First-principles data

Ga2SiTe (I-42d, tetragonal), carriers: holes by a model fitted to full electron-phonon transport (PBEsol, on bands fitted to HSE06's, with spin-orbit coupling) => p-type PF_max (averaged over directions, model fitted to full electron-phonon matrix elements) 18 μW/(cm K²)
La3BiS6 (R-3) by a model fitted to full electron-phonon transport (PBEsol, on bands fitted to HSE06's, with spin-orbit coupling) => p-type PF_max (averaged over directions, model fitted to full electron-phonon matrix elements) 3.5 μW/(cm K²)
Rb2Sn2O3 (I213, cubic), carriers: holes by a model fitted to full electron-phonon transport (PBEsol, on bands fitted to HSE06's) => p-type PF_max (averaged over directions, model fitted to full electron-phonon matrix elements) 3.2 μW/(cm K²)
WSeS (P63mc, hexagonal), carriers: holes by a model fitted to full electron-phonon transport (PBEsol, on bands fitted to HSE06's) => p-type PF_max (averaged over directions, model fitted to full electron-phonon matrix elements) 40 μW/(cm K²)
GeSiC2 (Pmc21, orthorhombic), carriers: holes by a model fitted to full electron-phonon transport (PBEsol, on bands fitted to HSE06's, with spin-orbit coupling) => p-type PF_max (averaged over directions, model fitted to full electron-phonon matrix elements) 28 μW/(cm K²)
WMoS4 (P-6m2), carriers: holes by a model fitted to full electron-phonon transport (PBEsol, on bands fitted to HSE06's) => p-type PF_max (averaged over directions, model fitted to full electron-phonon matrix elements) 41 μW/(cm K²)
CdZnTe2 (P-4m2, tetragonal), carriers: holes by a model fitted to full electron-phonon transport (PBEsol, on bands fitted to HSE06's, with spin-orbit coupling) => p-type PF_max (averaged over directions, model fitted to full electron-phonon matrix elements) 9.9 μW/(cm K²)
BN (P42/mnm), carriers: holes by a model fitted to full electron-phonon transport (PBEsol, on bands fitted to HSE06's) => p-type PF_max (averaged over directions, model fitted to full electron-phonon matrix elements) 110 μW/(cm K²)
Ag3GeF7 (Cm) by a model fitted to full electron-phonon transport (PBEsol, on bands fitted to HSE06's, with spin-orbit coupling) => p-type PF_max (averaged over directions, model fitted to full electron-phonon matrix elements) 1.0 μW/(cm K²)
InAl4Sb5 (I-4, tetragonal), carriers: holes by a model fitted to full electron-phonon transport (PBEsol, on bands fitted to HSE06's, with spin-orbit coupling) => p-type PF_max (averaged over directions, model fitted to full electron-phonon matrix elements) 25 μW/(cm K²)
1T-PtS2 (P-3m1), carriers: holes by a model fitted to full electron-phonon transport (PBEsol, on bands fitted to HSE06's, with spin-orbit coupling) => p-type PF_max (averaged over directions, model fitted to full electron-phonon matrix elements) 19 μW/(cm K²)
In7AlP8 (F-43m, cubic) by a model fitted to full electron-phonon transport (PBEsol, on bands fitted to HSE06's, with spin-orbit coupling) => p-type PF_max (averaged over directions, model fitted to full electron-phonon matrix elements) 21 μW/(cm K²)
Cd2Si2AsP3 (C2, monoclinic), carriers: holes by a model fitted to full electron-phonon transport (PBEsol, on bands fitted to HSE06's, with spin-orbit coupling) => p-type PF_max (averaged over directions, model fitted to full electron-phonon matrix elements) 13 μW/(cm K²)
ZnBe3Se4 (I-42m), carriers: holes by a model fitted to full electron-phonon transport (PBEsol, on bands fitted to HSE06's, with spin-orbit coupling) => p-type PF_max (averaged over directions, model fitted to full electron-phonon matrix elements) 10 μW/(cm K²)
MgBe3Se4 (P-4m2, tetragonal), carriers: holes by a model fitted to full electron-phonon transport (PBEsol, on bands fitted to HSE06's, with spin-orbit coupling) => p-type PF_max (averaged over directions, model fitted to full electron-phonon matrix elements) 6.7 μW/(cm K²)
Zn5OS4 (I-4), carriers: holes by a model fitted to full electron-phonon transport (PBEsol, on bands fitted to HSE06's, with spin-orbit coupling) => p-type PF_max (averaged over directions, model fitted to full electron-phonon matrix elements) 11 μW/(cm K²)
Ba2AuBi (Fm-3m, cubic), carriers: holes by a model fitted to full electron-phonon transport (PBEsol, on bands fitted to HSE06's, with spin-orbit coupling) (remark: not converged) => p-type PF_max (averaged over directions, model fitted to full electron-phonon matrix elements) 32 μW/(cm K²)
LiAl3SiAs2 (P3m1, trigonal), carriers: holes by a model fitted to full electron-phonon transport (PBEsol, on bands fitted to HSE06's, with spin-orbit coupling) => p-type PF_max (averaged over directions, model fitted to full electron-phonon matrix elements) 13 μW/(cm K²)
sulvanite-type Cu3TaSe4, carriers: holes by a model fitted to full electron-phonon transport (PBEsol, on bands fitted to HSE06's, with spin-orbit coupling) => p-type PF_max (averaged over directions, model fitted to full electron-phonon matrix elements) 32 μW/(cm K²)
wurtzite AlAs, carriers: holes by a model fitted to full electron-phonon transport (PBEsol, on bands fitted to HSE06's, with spin-orbit coupling) => p-type PF_max (averaged over directions, model fitted to full electron-phonon matrix elements) 12 μW/(cm K²)
HfBr2 (P63/mmc), carriers: holes by a model fitted to full electron-phonon transport (PBEsol, on bands fitted to HSE06's, with spin-orbit coupling) => p-type PF_max (averaged over directions, model fitted to full electron-phonon matrix elements) 94 μW/(cm K²)
WMo2Se2S4 (P3m1, trigonal), carriers: holes by a model fitted to full electron-phonon transport (PBEsol, on bands fitted to HSE06's, with spin-orbit coupling) => p-type PF_max (averaged over directions, model fitted to full electron-phonon matrix elements) 55 μW/(cm K²)
Ga3AlTeSe3 (P3m1, trigonal), carriers: holes by a model fitted to full electron-phonon transport (PBEsol, on bands fitted to HSE06's, with spin-orbit coupling) => p-type PF_max (averaged over directions, model fitted to full electron-phonon matrix elements) 5.4 μW/(cm K²)
AgAlSeS (Cc) by a model fitted to full electron-phonon transport (PBEsol, on bands fitted to HSE06's, with spin-orbit coupling) (remark: not converged) => p-type PF_max (averaged over directions, model fitted to full electron-phonon matrix elements) 8.0 μW/(cm K²)
ZrI2 (P63/mmc), carriers: holes by a model fitted to full electron-phonon transport (PBEsol, on bands fitted to HSE06's, with spin-orbit coupling) => p-type PF_max (averaged over directions, model fitted to full electron-phonon matrix elements) 140 μW/(cm K²)
WMoSe2S2 (P-6m2, hexagonal), carriers: holes by a model fitted to full electron-phonon transport (PBEsol, on bands fitted to HSE06's, with spin-orbit coupling) => p-type PF_max (averaged over directions, model fitted to full electron-phonon matrix elements) 59 μW/(cm K²)
RbAu (Fm-3m, cubic), carriers: holes by a model fitted to full electron-phonon transport (PBEsol, on bands fitted to HSE06's, with spin-orbit coupling) (remark: not converged) => p-type PF_max (averaged over directions, model fitted to full electron-phonon matrix elements) 9.3 μW/(cm K²)
Be5Te4S (I-4, tetragonal), carriers: holes by a model fitted to full electron-phonon transport (PBEsol, on bands fitted to HSE06's, with spin-orbit coupling) => p-type PF_max (averaged over directions, model fitted to full electron-phonon matrix elements) 16 μW/(cm K²)
TlYS2 (R-3m, rhombohedral), carriers: holes by a model fitted to full electron-phonon transport (PBEsol, on bands fitted to HSE06's) => p-type PF_max (averaged over directions, model fitted to full electron-phonon matrix elements) 2.8 μW/(cm K²)
GaAlP2 (I-42d, tetragonal), carriers: holes by a model fitted to full electron-phonon transport (PBEsol, on bands fitted to HSE06's, with spin-orbit coupling) => p-type PF_max (averaged over directions, model fitted to full electron-phonon matrix elements) 27 μW/(cm K²)
CaAl2Si2-type BaMg2As2, carriers: holes by a model fitted to full electron-phonon transport (PBEsol, on bands fitted to HSE06's, with spin-orbit coupling) => p-type PF_max (averaged over directions, model fitted to full electron-phonon matrix elements) 8.3 μW/(cm K²)
Bi2O2S (Pnnm, orthorhombic) by a model fitted to full electron-phonon transport (PBEsol, on bands fitted to HSE06's, with spin-orbit coupling) => p-type PF_max (averaged over directions, model fitted to full electron-phonon matrix elements) 5.9 μW/(cm K²), peak directionally averaged thermoelectric power factor for electrons, predicted by a model fit to full matrix elements 3.3 μW/(cm K²)